First-principles data

According to LAK on r2SCAN geometries, 4H-SiC (P63mc) with O on 2.78% of the C sites (1.3×10²¹ cm⁻³) (periodic array of neutral dopants, site beside 4 Si (quasi-cubic), at the undoped r2SCAN lattice, site symmetry m, no spin-orbit coupling) (remark: not checked against measurements; another form is close in energy, and other methods may prefer it; other states lie between the host-like edges) has a calculated Eg(doped) − Eg(undoped), taken between host-like band edges of 0.043 eV.

According to TASK on r2SCAN geometries, diamond (Fd-3m structure) in which antimony substitutes for 1.56% of the carbon atoms (2.8×10²¹ impurities per cubic centimeter) (without spin-orbit coupling, periodic arrangement of neutral dopant atoms, undoped bulk r2SCAN cell dimensions) (remark: the same calculation in HSE06 missed its lab check) has a calculated Eg(doped) − Eg(undoped), taken between host-like band edges of -0.330 eV.

According to DFT-r2SCAN, heavily doped GaP (F-43m) with 3.12% substitution of Ga by Zn ([Zn] = 7.7×10²⁰ cm⁻³) (without spin-orbit coupling, periodic arrangement of neutral dopant atoms, undoped bulk r2SCAN cell dimensions) (remark: the same calculation in HSE06 missed its lab check) has a calculated Eg(doped) − Eg(undoped), taken between host-like band edges of -0.028 eV.

According to TASK on r2SCAN geometries, heavily doped GaAs (F-43m) with 3.12% substitution of Ga by Mn ([Mn] = 6.9×10²⁰ cm⁻³) (neutral dopants in a periodic supercell, lattice constants fixed at the undoped r2SCAN values, -43m site symmetry, without SOC) (remark: the same calculation in HSE06 missed its lab check) has a calculated Eg(doped) − Eg(undoped), taken between host-like band edges of -0.027 eV.